Simulation summary

[hybrid DFT (HSE06)] Mg7Se5Te2 in #160, -1% uniaxial strain along [11-20]: theoretical minimum direct band gap = 2.387 eV
[r2SCAN+rVV10] Fe3CuPtNi7 in Pmmm: V/N = 11.3 A^3/atom
[r2SCAN+D3(BJ)] Ni2TeSe3 in #6: mass per unit volume = 7.032 g cm⁻³, mean nearest-neighbour (NN) spacing = 2.407 Å
[WC+U] CaMnF6 in #225: net spin moment = 0.38 μ_B/atom
[PET-OMat-S (machine-learned potential)] Si2CP4 in #41: G_H = 12.58 GPa, isotropic Young's modulus in the Voigt–Reuss–Hill (VRH) scheme = 32.47 GPa, Poisson's ratio ν_H in the Hill approximation = 0.291, aggregate compressional wave velocity V_P = 4.408 km/s, transverse sound velocity v_t of the polycrystalline aggregate = 2.394 km/s, Debye temperature from elastic constants = 289.3 K
[DFT (PBEsol)] Ni2Cu2InBi in #187: DOS near E_F (about ±0.2 eV) = 0.303 states/eV per atom
[MACE-MPA-0+D3(BJ) (machine-learned potential)] Al5N3As2 in #5 (remark: without LO-TO splitting): highest phonon wavenumber at q = 0 (without LO–TO splitting) = 623 cm^-1
[MACE-MPA-0 (machine-learned potential)] Ba4IrSe6 in #167 (remark: without LO-TO splitting): highest phonon wavenumber at q = 0 (without LO–TO splitting) = 168 cm^-1
[DFT (r2SCAN)] LiMgSc8Cd2Zn4 in #10: V/N = 20.2 A^3/atom
[SCAN+rVV10] Hf2SiGeO8 in #119: formation energy from the elements = -3.24 eV atom⁻¹
[PET-MAD-S 1.6 (machine-learned potential)] Au4AgPd in #12: K_0 = 116 GPa
[vdW-DF3-opt1] In4Te2SeS in #160, +2.25% biaxial strain in the (0001) plane, other dimensions held: strain energy = 6.921 meV atom⁻¹, mean in-plane stress σ_∥ (positive = tensile) = 1.613 GPa